Calculated properties

Crystal	Symmetry	System	Method	Remark	Result
TiNbGe2Si2	C2	uniaxial strain ∥ [010]: -0.8%	r2SCAN	-	a-axis lattice constant 4.902 angstrom; lattice parameter b 8.446 angstrom; unit-cell parameter c 4.999 angstrom; density 6.295 g/cc; mean nearest-neighbour (NN) spacing 2.583 angstrom; smallest first-neighbour distance of titanium 2.608 angstrom
Cr2PtPdNi2	P4/mmm	-	PBEsol	not the ground state; doubtful	electronic DOS in a window of about ±0.2 eV centered on the Fermi energy 1.040 states/eV per atom; modulus of rigidity (Hill average) 111.3 GPa; Hill-averaged Young's modulus 291.7 GPa; elastic constant C11 462.9 GPa; elastic constant C12 112.8 GPa; elastic constant C13 205.7 GPa